First-principles data

ScInO₃ [R3c] was studied in PW91, where its E_f equals -2.6 eV/atom.
In₄NP₂Sb [P4̄m2] was studied in DFT-PBEsol (remark: doubtful: it includes the strain energy of another functional's geometry), where its E_f equals 0.0 eV/atom.
Pb₂ZrHfO₆ [Cm] was studied in SevenNet-l3i5 (machine-learned potential), where its E_f equals -2.5 eV/atom.
Within DFT-PBE, HfZr₃S₈ [P4̄3m] (remark: doubtful: it includes the strain energy of another functional's geometry) is found to have an E_f of -1.4 eV/atom.
GaAlO₃ [R3] was studied in DFT-PBEsol, where its E_f equals -2.5 eV/atom.
HfSnS₄ [P3m1] was studied in rev-vdW-DF2, where its E_f equals -1.1 eV/atom.
Within PET-OMAD-S (machine-learned potential), ZrWC₂ [R3̄m] is found to have an E_f of -0.5 eV/atom.
Sr₈RuMn₃O₁₆ [I4/mmm] was studied in PBE+U, where its E_f equals -2.7 eV/atom.
Ga₂Al₂SbPAs₂ [Aem2] was studied in DFT (LDA) (remark: doubtful: it includes the strain energy of another functional's geometry), where its E_f equals -0.3 eV/atom.
Al₃GaSe₆ [R3] was studied in MACE-MPA-0+D3(BJ) (machine-learned potential), where its E_f equals -0.7 eV/atom.
Mn₃Ag₂Cu [P3m1] was studied in PET-OMat-S (machine-learned potential), where its E_f equals 0.3 eV/atom.
Within DFT-PBEsol, KScTi₂O₆ [Amm2] is found to have an E_f of -3.0 eV/atom.